Computed values

At the r2SCAN+rVV10, averaged at 300 K level, ordered In$_{1.5}$Ga$_{0.5}$O$_3$ (space group R$\bar{3}$) shows a mean hole mass of 3.21 mₑ.
At the r²SCAN level, CsO$_8$P$_2$W (space group C2/m) shows a volume of 16.2 Å³ per atom.
According to HSE, PrCd3P3 (space group P63/mmc) (remark: 4f levels left out) has a computed least direct gap of 1.45 eV and a computed band gap with spin-orbit coupling of 0.98 eV.
At the Meep, on r2SCAN level, CrCuSe$_4$Ti (space group Imma) shows a wire-grid extinction ratio at 365 nm of 25.7 dB and a wire-grid transmittance at 365 nm of 66 %.
According to fully quasi-harmonic phonons in HSE06 (with r2SCAN's k-mesh correction), HfGeO4 (space group I41/a) has a mean linear thermal expansion at 300 K in the full quasi-harmonic approximation by HSE06 of 4.8 10⁻⁶/K.
According to derived from AMSET without the carriers' screening of phonons (r2SCAN's bands fitted to HSE06's, with spin-orbit coupling), and from the phonons' Boltzmann equation (r2SCAN), La$_6$O$_{12}$W (space group R$\bar{3}$) has a peak figure of merit with electrons at 900 K for the lattice scaled from 300 K of 0.0127.
At the r2SCAN+rVV10 level, ordered Mg$_{0.25}$Zn$_{0.75}$Se(1 0 2) surface (space group I$\bar{4}$2m) shows an ionization potential of 6.11 eV.
At the r²SCAN level, UPd6Cu (space group P4/mmm) shows a largest atomic moment of 1.54 μB, a magnetisation of 0.00 T, a size of the spin polarisation at Fermi level of 0.00 % and a lead of parallel spins over the best other order of -20 meV per magnetic atom.